First-principles data

[r²SCAN+U+rVV10] Re2NiO8 (P-3m1, no. 164): average volume per atom = 15.2 Å³/atom
[r²SCAN+rVV10] (20-1) Ag2BaSiSe3S surface (Cm, no. 8) (remark: may be polar): surface energy γ = 0.73 J/m²
[r²SCAN+rVV10] SnCdAs2 (Pbam, no. 55): K_0 = 54 GPa
[r2SCAN meta-GGA] Ni3Al2Si3 (R-3m): average volume per atom = 12.9 Å³/atom
[r²SCANh] Ta3LuO9 (P21/m, no. 11): average volume per atom = 12.1 Å³/atom
[a search for hops corrected in HSE06 (with a learned potential, which alone relaxed some or all structures)] TiGaGdO5 (Pbam, no. 55), ion: O, by: vacancy, directions: 1 (remark: here with no correction for the supercell's size): E_m(V_O) along the lowest-barrier path (HSE06) = 1.86 eV
[r2SCAN meta-GGA] Al4Cu3CaO12 (Im-3, no. 204): mass density = 4.90 g cm⁻³, formation energy ΔE_cp relative to the most competing phases = 56 meV atom⁻¹, cohesive energy (E_coh) = 5.31 eV per atom, density of states at the Fermi energy = 0.43 per eV per atom
[r2SCAN meta-GGA] WRuB4 (P-6m2): magnetization M = 0.00 μB/atom
[r²SCAN+rVV10] ScMg2CuTe4 (I-4, no. 82): K_0 = 44 GPa
[the study of a defect (r²SCAN, against HSE06's band edges)] CaSiO3 (I4/mcm, no. 140), N replacing O: ΔH_f of the defect at E_F = E_VBM + E_g/2 in its most favorable growth limit = 1.56 eV
[RPBE] (100) Hf3UC4 surface (Cmmm, no. 65): nitrogen adsorption energy calculated with the RPBE functional = -0.85 eV
[r2SCAN meta-GGA] GaIr2 (Pm, no. 6), neutral Ir vacancy, iridium chemical potential at its upper limit: formation energy E_f = 0.90 eV